Simulation summary

bcc W symmetric tilt Σ9 (221)/[1-10] GB with Cl solute, 1 solute atom per 0.90 nm²
functional: DFT-r2SCAN
remark: not checked against measurements
free-surface segregation energy, ΔE_seg^FS, relative to substitutional solute in bulk W, for the lowest-energy site on either fracture surface (negative = segregation favored): -8.02 eV

interfacial Cu at coincident W(001)/TiN(001), solute coverage 1 atom per 0.80 nm², 8:9 coincidence cell, 45° rotation, TiN strained -0.2% and -0.2%
functional: DFT-r2SCAN
remark: not checked against measurements; an idealized interface, with no sites tried inside the TiN
free-surface segregation energy, solute on the TiN fracture surface, referenced to a substitutional site in bulk tungsten (negative if bound): 0.69 eV